Simulation summary

crystal	space group	system	method	remark	result
monoclinic N1 O2 Zr5	C2/c	interstitial Br atom	r2SCAN	with the framework broken	binding energy of one added Br atom -2.08 eV
alpha-niobium dioxide	-	interstitial Br atom	r2SCAN	with one O atom pushed out of its site, with the framework broken	binding energy of one added Br atom -4.03 eV
hexagonal B3 Pd7	P6_3mc	interstitial Br atom	r2SCAN	for that concentration alone, with the framework broken	binding energy of one added Br atom -2.75 eV
Zr2Si	I4/mcm	interstitial Br	r2SCAN	-	binding energy of one added Br atom -3.38 eV; volume that one added Br atom takes up 26.5 Å³; change of the cell's net moment with one Br atom added 0.00 μB
trigonal Fe7 Mn2	P-3m1	interstitial Br atom	r2SCAN	with the framework broken	binding energy of one added Br atom -3.75 eV
rhombohedral Ga2 N3 Ti5	R-3m	interstitial Br atom	r2SCAN	with one Ga atom pushed out of its site, with the framework broken	binding energy of one added Br atom -3.58 eV
D03 TaW3	-	interstitial Br atom	r2SCAN	sensitive to the k-mesh	binding energy of one added Br atom -9.87 eV
Zr7O8N4	P1	interstitial Br	r2SCAN	with the framework broken	binding energy of one added Br atom -5.01 eV
rhombohedral Co1 Mn3 Si4	R3	interstitial Br atom	r2SCAN	with one Si atom pushed out of its site, with the framework broken	binding energy of one added Br atom -6.29 eV
Sn5Te7	C2/m	interstitial Br	r²SCAN+rVV10	for that concentration alone, with the framework broken	binding energy of one added Br atom 0.09 eV
monoclinic Au3 Ca1 Ga3	P2_1/m	interstitial Br atom	r2SCAN	with one Ga atom pushed out of its site, with the framework broken	binding energy of one added Br atom 0.30 eV
tetragonal Nb4 O5	P4_2/nmc	interstitial Br atom	r2SCAN	may include the filling of a band	binding energy of one added Br atom -5.43 eV
Sr3W2O9	C2/c	interstitial Br	r2SCAN	for that concentration alone, with the framework broken	binding energy of one added Br atom -4.03 eV
low-pressure magnesium boron nitride	-	interstitial Br atom	r2SCAN	with the framework broken	binding energy of one added Br atom -2.98 eV
α-Sr2V2O7	P-1	interstitial Br	r2SCAN	-	binding energy of one added Br atom -2.41 eV; volume that one added Br atom takes up 27.7 Å³; change of the cell's net moment with one Br atom added 1 μB